Relaxed structures from a DFT study of Al in place of Zr paired with a vacancy of O at the 180° domain wall on (010) in polar orthorhombic (Pca21) ZrO2

They can include metastable forms and reference structures, such as a clean host or a free molecule. Learned potentials proposed many of the starting structures, and made any amorphous part.

The defect with the wall at one place (AlO111Zr55, charge +1), relaxed in r2SCAN+rVV10:
167
Lattice="5.0826 5.2714 0 -5.0826 5.2714 0 0.0007 0.0002 35.3542" pbc="T T T"
O -1.296 1.363 0.218
O -3.839 6.52 0.221
O 1.243 6.52 0.223
O -1.297 6.634 0.22
Zr 0.001 2.803 1.168
Zr -2.541 5.086 1.17
Zr 2.543 5.086 1.171
Zr 0.002 8.074 1.167
O 1.894 3.301 2.133
O -0.646 4.594 2.132
O 1.894 8.572 2.132
O -0.645 9.866 2.132
O -0.64 1.959 2.907
O -3.178 5.941 2.908
O 1.905 5.941 2.909
O -0.639 7.231 2.907
Zr 0.019 0.169 3.87
Zr 0.019 5.441 3.87
Zr -2.522 7.735 3.872
Zr 2.561 7.735 3.873
O -1.252 3.879 4.84
O -3.793 4.032 4.839
O 1.29 4.032 4.839
O -1.252 9.15 4.84
O 1.292 1.398 5.255
O -1.248 6.514 5.255
O 3.834 6.514 5.255
O 1.292 6.669 5.255
Zr 0.018 2.811 6.21
Zr -2.524 5.107 6.212
Zr 2.558 5.107 6.213
Zr 0.018 8.082 6.21
O -3.184 3.319 7.188
O 1.898 3.319 7.188
O -0.64 4.604 7.186
O -0.641 9.875 7.187
O -0.646 1.977 7.962
O -3.186 5.951 7.962
O 1.897 5.951 7.962
O -0.647 7.248 7.961
Zr 0 0.19 8.912
Zr 0 5.461 8.912
Zr -2.541 7.743 8.915
Zr 2.543 7.744 8.915
O 1.245 3.913 9.877
O -1.298 4.026 9.872
O 3.784 4.024 9.874
O 1.244 9.186 9.874
O 1.27 1.394 10.314
O -1.269 6.548 10.315
O 3.813 6.545 10.316
O 1.271 6.665 10.312
Zr -0.034 2.827 11.237
Zr -2.572 5.117 11.239
Zr 2.509 5.117 11.236
Zr -0.029 8.102 11.233
O -1.918 3.336 12.232
O 3.182 3.35 12.247
O 0.629 4.609 12.237
O 0.629 9.882 12.241
O 0.59 1.982 12.995
O -1.942 5.976 12.989
O 3.133 5.969 13
O 0.601 7.256 12.989
Zr -0.093 0.182 13.938
Zr -0.075 5.47 13.932
Zr -2.622 7.77 13.935
Zr 2.458 7.767 13.938
O -1.343 4.079 14.939
O 1.209 3.891 14.961
O 3.73 4.086 15.011
O 1.19 9.15 14.969
O 1.175 1.231 15.318
O -1.373 1.456 15.349
O 1.177 6.505 15.335
O -1.364 6.746 15.33
Zr -0.063 2.82 16.273
Zr -2.608 5.153 16.278
Zr 2.465 5.165 16.325
Zr -0.061 8.091 16.322
O -1.786 3.446 17.361
O -4.315 4.532 17.418
O 0.737 4.519 17.383
O 3.355 3.505 17.525
O -1.869 6.072 17.931
O 0.616 1.887 17.954
O 0.692 7.201 17.974
O 3.166 6.04 18.051
Zr 2.33 2.498 18.957
Zr -0.16 5.438 18.966
Zr 4.888 5.361 18.998
Zr 2.44 7.878 18.96
O 1.162 3.852 20.095
O -1.411 4.247 20.121
O 1.181 9.073 20.132
O -3.958 6.361 20.215
O 1.12 6.461 20.306
O -1.417 6.892 20.294
O -1.401 1.651 20.36
O 3.78 4.224 20.553
Zr -0.017 2.786 21.411
Zr 0.027 7.943 21.395
Zr -2.72 5.297 21.506
Zr 2.458 5.464 21.513
O 1.362 1.733 22.531
O -1.44 3.714 22.654
O 1.276 4.286 22.727
O 1.302 6.961 22.741
O 0.802 9.632 22.654
O -1.268 6.491 22.811
O 3.809 6.168 22.963
Al 4.992 5.22 24.002
Zr -0.05 5.294 24.011
Zr -2.704 7.669 24.134
Zr 2.625 7.754 24.112
O 3.808 4.06 24.814
O -3.976 6.207 25.027
O 1.209 3.631 25.227
O -1.297 4.113 25.154
O 1.315 8.855 25.214
O 1.154 6.301 25.297
O -1.444 6.652 25.426
O 3.67 6.701 25.528
Zr -2.705 5.095 26.44
Zr 2.509 5.068 26.422
Zr -0.073 7.963 26.428
Zr -0.161 2.769 26.546
O -1.855 8.606 27.374
O 0.59 9.805 27.403
O -1.879 3.393 27.513
O 0.706 4.535 27.481
O 0.772 1.82 28.03
O -1.843 5.979 28.095
O 3.231 5.98 28.111
O 0.708 7.155 28.087
Zr -0.057 0.116 29.142
Zr -0.057 5.394 29.137
Zr -2.57 7.719 29.121
Zr 2.482 7.708 29.173
O 1.204 3.811 30.11
O -1.338 4.029 30.13
O 3.74 4.019 30.095
O 1.196 9.101 30.103
O -1.321 1.374 30.503
O -3.867 6.478 30.469
O 1.208 6.47 30.498
O -1.331 6.665 30.496
Zr -0.058 2.781 31.497
Zr -2.606 5.09 31.498
Zr 2.478 5.072 31.5
Zr -0.065 8.05 31.502
O 0.601 9.853 32.444
O -1.938 3.292 32.454
O 3.153 3.292 32.453
O 0.611 4.575 32.455
O 0.635 1.936 33.213
O -1.911 5.933 33.214
O 3.165 5.93 33.215
O 0.626 7.213 33.218
Zr -0.03 0.16 34.197
Zr -0.027 5.43 34.2
Zr -2.569 7.716 34.203
Zr 2.513 7.718 34.199
O -1.27 3.884 35.135
O -3.811 4 35.13
O 1.273 3.998 35.133
O -1.27 9.154 35.135

The defect with the wall at one place (AlO111Zr55, charge +1), relaxed in r2SCAN+rVV10:
167
Lattice="5.0826 5.2714 0 -5.0826 5.2714 0 0.0007 0.0002 35.3542" pbc="T T T"
O -1.206 1.408 0.219
O -3.75 6.561 0.226
O 1.333 6.561 0.224
O -1.206 6.681 0.221
Zr 0.096 2.846 1.143
Zr 2.639 5.133 1.147
Zr 0.099 8.119 1.145
Zr -2.445 5.133 1.15
O -3.098 3.357 2.141
O 1.975 3.364 2.149
O -0.556 4.634 2.143
O -0.559 9.902 2.148
O -0.526 2.008 2.9
O -3.064 5.994 2.907
O 2.014 5.995 2.904
O -0.526 7.276 2.904
Zr 0.148 0.217 3.849
Zr 0.157 5.486 3.841
Zr -2.394 7.793 3.848
Zr -2.389 2.519 3.851
O -1.124 3.919 4.865
O -3.669 4.098 4.86
O 1.428 4.111 4.887
O -1.132 9.183 4.872
O -1.111 1.262 5.234
O -1.1 6.548 5.243
O -3.644 6.759 5.254
O 1.437 6.751 5.257
Zr 0.147 2.871 6.22
Zr -2.378 5.182 6.195
Zr 2.68 5.183 6.218
Zr 0.131 8.112 6.196
O -3.206 3.481 7.265
O -0.604 4.627 7.276
O -0.644 9.835 7.275
O 1.887 3.474 7.379
O -0.595 1.965 7.845
O 1.978 6.049 7.937
O -3.081 6.092 7.898
O -0.53 7.247 7.954
Zr -4.822 5.465 8.814
Zr -2.398 2.578 8.853
Zr -2.278 7.831 8.938
Zr 0.239 5.453 8.971
O -1.092 3.867 9.889
O -3.617 4.23 9.999
O -1.031 1.237 10.101
O -1.077 9.163 10.074
O 1.505 1.587 10.297
O -1.064 6.448 10.284
O 1.486 6.895 10.27
O 1.458 4.212 10.372
Zr 0.014 2.768 11.174
Zr -2.435 5.251 11.396
Zr 2.93 5.417 11.393
Zr 0.137 8.078 11.384
O -3.287 3.51 12.392
O -0.698 4.397 12.376
O -1.144 1.796 12.517
O -0.781 9.726 12.626
O 1.609 6.016 12.84
O -0.986 7.003 12.827
O -3.621 6.229 12.906
Al -4.894 5.315 13.985
Zr 0.058 5.332 13.986
Zr 2.6 7.682 13.951
Zr -2.43 7.575 14.195
O 1.365 3.924 14.77
O -3.84 4.081 14.917
O -1.226 3.693 14.998
O 4.01 6.258 15.027
O -1.251 8.878 15.171
O -1.175 6.34 15.33
O 1.402 6.605 15.333
O -3.682 6.581 15.465
Zr 0.09 2.709 16.348
Zr 2.726 5.052 16.31
Zr -2.511 5.007 16.38
Zr 0.123 7.983 16.384
O 1.883 3.313 17.299
O -0.619 4.502 17.31
O 1.922 8.544 17.323
O -0.598 9.794 17.359
O -0.693 1.826 17.954
O 1.904 5.922 17.999
O -0.656 7.141 18.031
O -3.167 5.918 18.069
Zr 0.078 5.366 19.024
Zr -2.472 7.7 19.04
Zr 0.081 0.101 19.075
Zr 2.611 7.665 19.062
O -1.177 3.799 19.994
O -3.72 3.984 20.006
O 1.364 3.995 20.005
O -1.182 9.08 20.016
O -1.191 6.453 20.397
O 3.891 6.46 20.392
O -3.736 6.636 20.411
O 1.349 6.615 20.403
Zr 0.086 2.768 21.401
Zr -2.45 5.06 21.398
Zr 2.625 5.053 21.406
Zr 0.085 8.024 21.398
O -3.116 3.266 22.35
O -0.575 4.563 22.348
O -0.572 9.831 22.348
O 1.96 3.274 22.357
O -0.596 1.922 23.117
O -3.129 5.913 23.117
O 1.949 5.914 23.121
O -0.595 7.195 23.122
Zr 0.064 0.144 24.099
Zr 0.064 5.417 24.103
Zr -2.478 7.702 24.108
Zr 2.605 7.704 24.104
O 1.308 3.871 25.04
O -1.235 3.987 25.034
O 1.308 9.143 25.038
O -1.235 9.258 25.034
O -1.206 6.51 25.481
O 3.877 6.51 25.478
O -3.75 6.621 25.475
O 1.332 6.622 25.476
Zr 0.038 2.793 26.426
Zr -2.503 5.077 26.432
Zr 2.58 5.078 26.431
Zr 0.039 8.066 26.427
O -1.851 3.295 27.391
O -4.396 4.588 27.39
O 0.687 4.588 27.39
O -1.85 8.567 27.391
O 0.687 1.955 28.165
O -1.859 5.937 28.167
O 3.224 5.937 28.166
O 0.687 7.227 28.165
Zr 0.03 0.168 29.13
Zr 0.031 5.44 29.13
Zr -2.512 7.733 29.134
Zr 2.57 7.733 29.135
O 1.303 3.879 30.1
O -1.24 4.033 30.099
O 3.843 4.033 30.099
O 1.303 9.151 30.1
O -1.24 1.4 30.514
O -3.783 6.515 30.514
O 1.299 6.515 30.514
O -1.24 6.672 30.514
Zr 0.035 2.815 31.471
Zr -2.505 5.112 31.476
Zr 2.578 5.112 31.476
Zr 0.035 8.086 31.471
O -1.841 3.326 32.449
O -4.386 4.61 32.447
O 0.697 4.61 32.448
O -1.84 8.598 32.45
O 0.709 1.985 33.222
O -1.837 5.96 33.223
O 3.246 5.961 33.223
O 0.708 7.257 33.222
Zr 0.062 0.202 34.174
Zr 0.062 5.473 34.175
Zr -2.479 7.754 34.18
Zr 2.603 7.755 34.18
O -1.181 3.928 35.137
O -3.72 4.04 35.133
O 1.364 4.04 35.134
O -1.181 9.199 35.14

The defect with the wall at one place (AlO111Zr55, charge +1), relaxed in r2SCAN+rVV10:
167
Lattice="5.0826 5.2714 0 -5.0826 5.2714 0 0.0007 0.0002 35.3542" pbc="T T T"
O -1.308 1.378 0.221
O -3.85 6.533 0.223
O 1.232 6.533 0.224
O -1.308 6.65 0.221
Zr -0.009 2.816 1.156
Zr -2.551 5.101 1.159
Zr 2.532 5.1 1.159
Zr -0.009 8.088 1.156
O 1.882 3.316 2.132
O -0.657 4.606 2.132
O 4.426 4.606 2.133
O 1.882 8.588 2.134
O -0.646 1.975 2.908
O -3.184 5.953 2.909
O 1.898 5.952 2.909
O -0.645 7.247 2.908
Zr 0.012 0.185 3.858
Zr 0.011 5.455 3.858
Zr -2.53 7.748 3.861
Zr 2.554 7.749 3.86
O -1.264 3.892 4.841
O -3.804 4.047 4.842
O 1.278 4.044 4.839
O -1.263 9.165 4.842
O 1.287 1.414 5.255
O -1.253 6.527 5.254
O 3.83 6.525 5.258
O 1.287 6.685 5.254
Zr 0.008 2.823 6.201
Zr -2.532 5.124 6.203
Zr 2.547 5.121 6.199
Zr 0.01 8.095 6.196
O -3.199 3.338 7.192
O 1.883 3.337 7.189
O -0.649 4.616 7.186
O 4.419 4.608 7.201
O -0.656 1.988 7.967
O -3.198 5.964 7.96
O 1.89 5.966 7.957
O -0.654 7.263 7.956
Zr -0.013 0.198 8.907
Zr -0.001 5.479 8.9
Zr -2.541 7.762 8.9
Zr 2.533 7.756 8.903
O 1.249 3.934 9.886
O -1.304 4.043 9.862
O 3.77 4.037 9.92
O 1.231 9.198 9.887
O 1.27 1.408 10.299
O -1.269 6.574 10.307
O 3.807 6.56 10.327
O 1.272 6.675 10.311
Zr -0.036 2.839 11.211
Zr -2.578 5.142 11.213
Zr 2.5 5.143 11.258
Zr -0.025 8.108 11.251
O -1.85 3.396 12.25
O -4.38 4.583 12.309
O 0.677 4.573 12.274
O 3.285 3.453 12.393
O 0.563 1.935 12.942
O -1.922 6.029 12.919
O 3.117 5.996 13.036
O 0.639 7.249 12.959
Zr 2.337 2.487 13.903
Zr 4.896 5.385 13.949
Zr -0.151 5.457 13.913
Zr 2.447 7.866 13.908
O 1.176 3.873 15.023
O -1.396 4.236 15.053
O 1.194 9.092 15.062
O -3.946 6.376 15.167
O -1.405 6.887 15.247
O -1.385 1.649 15.312
O 1.136 6.476 15.254
O 3.788 4.22 15.483
Zr 0 2.802 16.345
Zr 0.042 7.954 16.335
Zr -2.704 5.301 16.448
Zr 2.469 5.465 16.454
O 1.371 1.737 17.475
O -1.433 3.716 17.591
O 0.81 9.637 17.59
O 1.276 4.29 17.659
O 1.311 6.966 17.684
O -1.258 6.494 17.756
O 3.811 6.158 17.912
Al 5.002 5.218 18.947
Zr -0.043 5.296 18.955
Zr -2.695 7.667 19.078
Zr 2.635 7.751 19.054
O 3.817 4.056 19.758
O -3.967 6.206 19.969
O -1.29 4.111 20.093
O 1.216 3.633 20.165
O 1.163 6.303 20.238
O 1.322 8.856 20.152
O -1.434 6.649 20.369
O 3.679 6.7 20.471
Zr -2.698 5.094 21.382
Zr 2.517 5.067 21.365
Zr -0.064 7.963 21.368
Zr -0.152 2.769 21.486
O -1.847 8.607 22.316
O 0.6 9.801 22.346
O 0.716 4.533 22.424
O -1.869 3.394 22.456
O 0.78 1.816 22.966
O -1.837 5.979 23.033
O 3.237 5.981 23.05
O 0.715 7.152 23.025
Zr -0.056 0.114 24.082
Zr -0.057 5.391 24.077
Zr -2.569 7.72 24.061
Zr 2.483 7.709 24.113
O 3.739 4.025 25.042
O 1.203 3.805 25.056
O -1.339 4.034 25.078
O 1.195 9.094 25.05
O -1.319 1.382 25.439
O -3.865 6.47 25.404
O 1.209 6.461 25.434
O -1.33 6.672 25.431
Zr -0.055 2.777 26.442
Zr -2.603 5.094 26.444
Zr 2.481 5.077 26.445
Zr -0.062 8.044 26.446
O -1.905 3.311 27.422
O 3.184 3.31 27.419
O 0.643 4.556 27.422
O 0.633 9.834 27.411
O 0.659 1.914 28.131
O -1.887 5.955 28.132
O 3.189 5.952 28.133
O 0.65 7.191 28.136
Zr -0.05 0.148 29.139
Zr -0.048 5.419 29.142
Zr -2.59 7.727 29.145
Zr 2.492 7.728 29.141
O 1.212 3.852 30.107
O -1.33 4.029 30.107
O 3.752 4.028 30.106
O 1.211 9.126 30.104
O -1.325 1.388 30.506
O -3.868 6.494 30.507
O 1.214 6.494 30.509
O -1.326 6.66 30.508
Zr -0.058 2.796 31.487
Zr -2.598 5.093 31.489
Zr 2.485 5.093 31.489
Zr -0.057 8.068 31.486
O 0.603 9.862 32.449
O -1.937 3.302 32.45
O 3.147 3.303 32.451
O 0.603 4.591 32.45
O 0.616 1.958 33.221
O -1.928 5.94 33.221
O 3.155 5.941 33.221
O 0.615 7.23 33.221
Zr -0.037 0.174 34.187
Zr -0.037 5.446 34.187
Zr -2.578 7.73 34.19
Zr 2.504 7.73 34.19
O -1.282 3.898 35.135
O -3.822 4.011 35.133
O 1.261 4.011 35.133
O -1.282 9.17 35.135

The defect with the wall at one place (AlO111Zr55, charge +1), relaxed in r2SCAN+rVV10:
167
Lattice="5.0826 5.2714 0 -5.0826 5.2714 0 0.0007 0.0002 35.3542" pbc="T T T"
O -1.294 1.382 0.219
O -3.837 6.536 0.221
O 1.245 6.536 0.221
O -1.295 6.653 0.218
Zr 0.002 2.818 1.151
Zr -2.54 5.106 1.154
Zr 2.542 5.106 1.154
Zr 0.001 8.089 1.151
O -3.199 3.325 2.139
O 1.884 3.324 2.138
O -0.655 4.606 2.137
O 4.428 4.606 2.138
O -0.643 1.979 2.908
O -3.182 5.957 2.909
O 1.901 5.956 2.909
O -0.643 7.251 2.908
Zr 0.015 0.188 3.854
Zr 0.014 5.459 3.854
Zr -2.526 7.753 3.857
Zr 2.558 7.753 3.857
O -1.266 3.892 4.853
O -3.806 4.056 4.855
O 1.276 4.055 4.852
O -1.265 9.165 4.854
O 1.289 1.428 5.255
O -1.251 6.523 5.256
O 3.832 6.521 5.257
O 1.289 6.699 5.255
Zr 0.001 2.822 6.204
Zr -2.54 5.133 6.207
Zr 2.54 5.132 6.204
Zr 0.003 8.095 6.202
O -3.243 3.365 7.229
O 1.84 3.364 7.225
O -0.695 4.601 7.22
O 4.376 4.594 7.231
O -3.226 5.994 7.948
O 1.856 5.99 7.947
O -0.686 7.251 7.949
O -0.689 1.979 7.951
Zr -0.002 0.199 8.903
Zr 0.002 5.469 8.902
Zr -2.532 7.778 8.904
Zr 2.539 7.771 8.911
O -1.285 3.905 9.914
O -3.827 4.083 9.923
O 1.265 4.079 9.919
O -1.273 9.17 9.95
O 1.288 1.447 10.31
O -1.255 6.531 10.314
O 3.83 6.521 10.326
O 1.279 6.72 10.316
Zr 0.005 2.836 11.244
Zr -2.555 5.156 11.248
Zr 2.528 5.14 11.281
Zr -0.012 8.098 11.267
O -3.251 3.386 12.263
O 1.84 3.359 12.285
O -0.73 4.608 12.271
O 4.335 4.579 12.387
O -0.665 1.996 12.998
O -3.248 5.999 13.041
O 1.849 6.005 13.007
O -0.714 7.276 13.025
Zr -0.056 5.469 13.946
Zr 2.579 7.819 13.914
Zr 0.011 0.222 13.994
Zr -2.558 7.783 14.003
O 1.186 3.959 14.927
O -1.332 4.045 14.984
O 1.212 9.231 14.969
O 3.677 3.94 15.342
O 3.815 6.57 15.319
O 1.277 6.742 15.289
O 1.287 1.428 15.423
O -1.25 6.545 15.381
Zr 2.373 5.295 16.242
Zr 0.091 8.081 16.338
Zr -0.037 2.796 16.384
Zr -2.588 5.147 16.376
O -1.878 3.381 17.332
O 0.839 4.4 17.397
O 0.58 9.786 17.445
O 3.204 5.846 17.946
O -1.767 6.226 17.924
O 0.808 7.083 17.948
O 0.58 1.782 18.116
Al 4.752 5.439 18.79
Zr 0.053 5.423 19.082
Zr 2.584 7.719 19.077
Zr -2.678 7.586 19.239
O -1.211 9.252 19.765
O 1.274 3.863 20.015
O -1.236 4.01 19.96
O 1.366 9.013 20.079
O -1.156 1.281 20.259
O 1.334 6.446 20.369
O -1.211 6.58 20.396
O -3.718 6.567 20.573
Zr 2.645 5.058 21.33
Zr 0.013 2.767 21.419
Zr -2.538 5.028 21.389
Zr 0.046 8.054 21.352
O -1.826 3.266 22.346
O -1.838 8.551 22.263
O 0.737 4.548 22.352
O 0.684 9.823 22.36
O 3.271 5.941 23.036
O 0.684 1.936 23.13
O -1.853 5.925 23.084
O 0.713 7.181 23.055
Zr 0.021 0.14 24.091
Zr 0.017 5.402 24.058
Zr -2.525 7.716 24.065
Zr 2.55 7.701 24.088
O 1.279 3.837 25.049
O -1.267 4.01 25.036
O 3.808 4.012 25.019
O 1.276 9.105 25.044
O -1.264 1.369 25.438
O -3.792 6.482 25.447
O 1.28 6.471 25.424
O -1.26 6.656 25.43
Zr 0.009 2.78 26.423
Zr -2.527 5.082 26.426
Zr 2.546 5.076 26.428
Zr 0.004 8.048 26.424
O -1.846 3.305 27.407
O -4.393 4.564 27.402
O 0.691 4.561 27.408
O -1.845 8.579 27.405
O 0.69 1.925 28.135
O 3.228 5.948 28.134
O -1.85 5.952 28.131
O 0.694 7.193 28.127
Zr -0.006 0.15 29.123
Zr -0.006 5.422 29.128
Zr -2.549 7.729 29.129
Zr 2.536 7.728 29.128
O 1.254 3.856 30.1
O -1.289 4.029 30.099
O 3.793 4.028 30.099
O 1.253 9.127 30.098
O -1.288 1.39 30.502
O -3.83 6.497 30.502
O 1.252 6.497 30.501
O -1.288 6.662 30.501
Zr -0.022 2.798 31.474
Zr -2.562 5.094 31.476
Zr 2.521 5.095 31.476
Zr -0.021 8.07 31.473
O -1.905 3.305 32.447
O 3.178 3.306 32.447
O 0.635 4.593 32.446
O 0.635 9.865 32.445
O 0.638 1.96 33.217
O -1.905 5.943 33.217
O 3.178 5.943 33.218
O 0.638 7.232 33.217
Zr -0.018 0.176 34.177
Zr -0.018 5.448 34.176
Zr -2.56 7.734 34.18
Zr 2.523 7.734 34.18
O -1.268 3.904 35.135
O -3.808 4.013 35.133
O 1.275 4.013 35.133
O -1.268 9.175 35.136

The defect with the wall at one place (AlO111Zr55, charge +1), relaxed in r2SCAN+rVV10:
167
Lattice="5.0826 5.2714 0 -5.0826 5.2714 0 0.0007 0.0002 35.3542" pbc="T T T"
O -1.211 1.364 0.21
O -3.757 6.521 0.217
O 1.326 6.521 0.217
O -1.211 6.636 0.21
Zr 0.091 2.811 1.151
Zr -2.451 5.093 1.161
Zr 2.631 5.093 1.161
Zr 0.09 8.082 1.151
O -3.101 3.318 2.129
O 1.982 3.317 2.129
O -0.552 4.606 2.127
O -0.553 9.877 2.127
O -0.539 1.976 2.894
O -3.073 5.964 2.898
O 2.009 5.964 2.897
O -0.539 7.248 2.896
Zr 0.134 0.192 3.853
Zr 0.133 5.464 3.854
Zr -2.405 7.764 3.862
Zr 2.677 7.764 3.861
O -1.133 3.904 4.842
O -3.672 4.073 4.842
O 1.413 4.073 4.842
O -1.133 9.175 4.845
O -1.125 1.266 5.241
O -1.124 6.54 5.245
O -3.669 6.714 5.242
O 1.414 6.713 5.242
Zr 0.139 2.846 6.2
Zr -2.403 5.153 6.211
Zr 2.681 5.153 6.207
Zr 0.144 8.119 6.203
O -3.095 3.388 7.215
O 1.975 3.397 7.223
O -0.551 4.629 7.216
O -0.557 9.895 7.22
O -0.539 2.002 7.923
O -3.067 6.03 7.931
O 2.008 6.033 7.933
O -0.531 7.275 7.934
Zr 0.171 0.232 8.903
Zr -2.364 2.542 8.908
Zr 0.18 5.503 8.894
Zr -2.365 7.825 8.906
O -1.085 3.933 9.916
O -3.638 4.126 9.916
O 1.463 4.151 9.94
O -1.102 9.206 9.931
O -1.082 1.284 10.279
O 1.463 1.521 10.282
O -1.067 6.576 10.297
O 1.468 6.778 10.314
Zr -2.339 5.205 11.248
Zr 0.183 2.904 11.268
Zr 2.707 5.224 11.287
Zr 0.168 8.147 11.261
O -3.147 3.486 12.311
O -0.541 4.675 12.336
O -0.616 9.869 12.322
O 1.929 3.502 12.399
O -0.599 2.008 12.884
O -3.043 6.123 12.894
O 2.015 6.071 13.049
O -0.484 7.295 13.036
Zr 0.274 0.288 13.854
Zr -2.362 2.627 13.944
Zr -2.249 7.919 13.978
Zr 0.255 5.513 14.056
O -1.079 3.969 14.965
O -3.608 4.25 15.011
O 1.467 1.623 15.123
O -1.058 9.276 15.142
O -0.984 1.341 15.196
O 1.5 4.262 15.405
O -1.032 6.594 15.403
O 1.537 6.949 15.432
Zr 0.14 2.783 16.317
Zr -2.372 5.273 16.313
Zr 2.954 5.492 16.447
Zr 0.173 8.228 16.46
O -0.639 4.56 17.367
O -3.221 3.676 17.469
O -3.317 6.993 17.511
O -1.155 1.945 17.626
O 4.456 4.647 17.66
O 1.767 5.855 18.068
O -0.643 7.204 18.12
Zr 2.484 7.665 19.024
Zr -0.009 5.37 19.073
Zr -2.485 7.617 19.191
Al -0.127 10.384 19.379
O 1.195 3.718 19.913
O -1.36 3.906 19.974
O 1.115 9.053 19.994
O 3.742 3.931 20.098
O -3.889 6.324 20.158
O 3.814 6.403 20.258
O -1.337 6.426 20.453
O 1.244 6.532 20.468
Zr -0.087 2.631 21.321
Zr -2.624 4.946 21.39
Zr 2.459 5.009 21.411
Zr -0.05 7.961 21.435
O -1.936 3.146 22.298
O 0.58 4.457 22.291
O -1.96 8.452 22.347
O 0.624 9.722 22.375
O 0.653 1.797 23
O -1.925 5.812 23.09
O 3.184 5.847 23.071
O 0.623 7.095 23.125
Zr -0.044 0.056 24.105
Zr -0.049 5.308 24.075
Zr -2.589 7.616 24.086
Zr 2.489 7.633 24.103
O 1.211 3.75 25.023
O -1.331 3.928 25.034
O 3.757 3.936 25.036
O 1.218 9.03 25.051
O -3.857 6.401 25.427
O 1.238 6.389 25.441
O -1.305 6.562 25.437
O 3.777 6.576 25.43
Zr -0.036 2.708 26.439
Zr -2.574 5.012 26.448
Zr 2.508 5.01 26.445
Zr -0.038 7.968 26.437
O -1.876 3.243 27.405
O 0.659 4.492 27.401
O -1.88 8.506 27.403
O 0.657 9.765 27.404
O 0.688 1.86 28.126
O -1.861 5.886 28.133
O 3.222 5.889 28.126
O 0.684 7.133 28.131
Zr -0.001 0.095 29.137
Zr -0.002 5.367 29.139
Zr -2.546 7.671 29.146
Zr 2.536 7.671 29.145
O 1.263 3.807 30.095
O -1.281 3.978 30.095
O 3.801 3.978 30.094
O 1.264 9.078 30.096
O -1.269 1.342 30.496
O -3.813 6.448 30.499
O 1.27 6.447 30.499
O -1.268 6.612 30.499
Zr 0.002 2.755 31.483
Zr -2.537 5.055 31.492
Zr 2.546 5.054 31.492
Zr 0.002 8.027 31.484
O -1.865 3.27 32.443
O 0.669 4.556 32.44
O -1.865 8.541 32.443
O 0.669 9.827 32.44
O 0.699 1.929 33.21
O -1.849 5.913 33.212
O 3.234 5.913 33.211
O 0.699 7.201 33.21
Zr 0.051 0.154 34.185
Zr 0.051 5.425 34.185
Zr -2.491 7.708 34.194
Zr 2.591 7.708 34.194
O -1.189 3.882 35.129
O -3.726 3.999 35.122
O 1.357 3.999 35.121
O -1.189 9.153 35.129
